{"compound": "tetragonal BaAlSiF", "space_group": "P4/nmm, no. 129", "method": "SevenNet-l3i5 (machine-learned potential)", "formation energy [eV/atom]": -1.7}
{"compound": "tetragonal intermetallic Hf2Au2In", "space_group": "P4_2/mnm, no. 136", "method": "optB86b-vdW", "remark": "doubtful: it includes the strain energy of another functional's geometry", "formation energy [eV/atom]": -0.5}
{"compound": "monoclinic SnPt2SSe5", "space_group": "Cm, no. 8", "method": "MS1", "remark": "doubtful: it includes the strain energy of another functional's geometry", "formation energy [eV/atom]": -0.4}
{"compound": "Ba2CaB2S6", "space_group": "C2/m", "method": "r2SCAN-L", "remark": "doubtful: it includes the strain energy of another functional's geometry", "formation energy [eV/atom]": -1.6}
{"compound": "monoclinic intermetallic Fe3Ni7", "space_group": "C2/m, no. 12", "method": "LDA", "remark": "doubtful: it includes the strain energy of another functional's geometry", "formation energy [eV/atom]": 0.0}
{"compound": "tetragonal intermetallic TaCoAl2", "space_group": "P4/mmm, no. 123", "method": "PET-OMat-S (machine-learned potential)", "formation energy [eV/atom]": -0.4}
{"compound": "orthorhombic Lu6AsS4", "space_group": "Cmcm, no. 63", "method": "PET-OMAD-S (machine-learned potential)", "formation energy [eV/atom]": -1.6}
{"compound": "B8N3P4As", "space_group": "Pmm2", "method": "r2SCAN+D4", "formation energy [eV/atom]": -0.3}